Calculated properties

- niobium diboride (NbB2) (P6/mmm), vanadium diffusion by exchange with a vacancy, on the Nb sublattice, in a pair with one Nb vacancy: PBEsol on r2SCAN geometries (remark: not checked against measurements; activation energies built on it missed their lab check) migration energy in the (001) plane 5.86 eV, upper-bound activation energy for migration in three dimensions 8.57 eV, highest transition-state energy among the impurity hops, referenced to the ground-state impurity–vacancy complex 4.51 eV
- Ta5N6 (P63/mcm), Au interstitial migration: RPBE on r2SCAN geometries (remark: not checked against measurements; may be a little too low, as the path may rely on the cell's periodic images) migration energy in the (001) plane 3.38 eV, upper-bound activation energy for migration in three dimensions 5.89 eV, solution energy at the highest saddle point, relative to bulk Au 9.35 eV
- diffusion of the interstitial Cu along the Σ13 (320)[001] symmetric tilt grain boundary in rock-salt TiN: PBEsol (remark: not checked against measurements; a path might leave an antisite behind; may depend on the cell's width) migration energy barrier in the [2-30] direction 7.03 eV, migration barrier along the easiest direction, referenced to bulk 1.16 eV, migration barrier in the easiest direction minus the bulk's, plus the segregation energy -5.74 eV
- AlSc (Pm-3m), Ti diffusion by exchange with a vacancy, on the Sc sublattice, in a pair with one Sc vacancy: PBEsol on r2SCAN geometries (remark: not checked against measurements; the whole cell distorts, so it may depend on the cell's size; activation energies built on it missed their lab check) E_m (3D) 1.84 eV, highest transition-state energy among the impurity hops, referenced to the ground-state impurity–vacancy complex 1.84 eV
- diffusion of the pair of substitutional S and a vacancy on Si sites along the coincidence interface of tetragonal MoSi2(110) with two sheets of graphene, 4 surface cells on 13 of graphene, rotated 13.9°, with graphene strained by 2.1% and 1.8%: r2SCAN+rVV10 (remark: the same calculation in r2SCAN missed its lab check; an idealized interface) migration energy barrier in the [-111] direction 1.03 eV, E_a for in-plane migration perpendicular to [-111] 1.03 eV, migration barrier along the easiest direction, referenced to bulk -0.15 eV
- single Zr adatom on the Si-terminated (130) surface of C49-ZrSi2, most stable termination, unreconstructed: r²SCAN (remark: this method missed its lab check on pure metals' adatoms; its lowest form is Si vacancy plus Si adatom plus Zr adatom; a lower path may exist; may depend on the cell's size; uses lower magnetic states in which it wasn't relaxed; this ideal face wouldn't be stable in equilibrium) activation energy for migration along [001] 1.05 eV, Arrhenius activation energy for diffusion (formation + migration) in direction [001], stoichiometric material at 300 °C 2.73 eV, energy difference ΔE (saddle point minus unreconstructed defect) for the [001] migration path 0.81 eV, migration barrier across [001] 2.74 eV, Q_⊥ (E_f + E_m) for diffusion perpendicular to [001], stoichiometric crystal at 300 °C 4.41 eV, energy barrier for migration transverse to [001] from the lowest metastable minimum on the path 2.21 eV
- purple plague (AuAl2) (Fm-3m), Ti diffusion by exchange with a vacancy, on the Al sublattice, in a pair with one Al vacancy: r²SCAN (remark: not checked against measurements; activation energies built on it missed their lab check) E_m (3D) 1.17 eV, highest transition-state energy among the impurity hops, referenced to the ground-state impurity–vacancy complex 1.00 eV
- Ta2C (P-3m1), Au migration by the vacancy mechanism, on Ta's site, paired with a vacancy of Ta: PBEsol on r2SCAN geometries (remark: not checked against measurements; activation energies built on it missed their lab check) migration energy in the (001) plane 2.81 eV, upper-bound activation energy for migration in three dimensions 4.75 eV, highest transition-state energy among the impurity hops, referenced to the ground-state impurity–vacancy complex 2.07 eV
- niobium disilicide (NbSi2) (P6222), Re diffusion by exchange with a vacancy, on the Nb sublattice, in a pair with one Nb vacancy: PBEsol on r2SCAN geometries (remark: not checked against measurements; activation energies built on it missed their lab check) diffusion barrier along [001] 5.30 eV, upper-bound activation energy for migration in three dimensions 5.43 eV, highest transition-state energy among the impurity hops, referenced to the ground-state impurity–vacancy complex 5.30 eV
- cubic boron arsenide (F-43m), Si interstitial migration, path: the lowest for long-range travel, charge 0: r²SCAN (remark: not checked against measurements) migration energy ΔE_m 1.91 eV
- diffusion of the pair of substitutional Cu and a vacancy on Ni sites along the (110) twin boundary in MnP-type NiSi: RPBE (remark: not checked against measurements) migration energy barrier in the [001] direction 1.95 eV, migration energy barrier in the [1-10] direction 1.95 eV, migration barrier along the easiest direction, referenced to bulk -0.35 eV, migration barrier in the easiest direction minus the bulk's, plus the segregation energy -0.96 eV
- hafnium carbide (HfC) (Fm-3m), Zn diffusion by exchange with a vacancy, on the C sublattice, in a pair with one C vacancy: r²SCAN (remark: not checked against measurements; activation energies built on it missed their lab check) E_m (3D) 3.80 eV, highest transition-state energy among the impurity hops, referenced to the ground-state impurity–vacancy complex 1.90 eV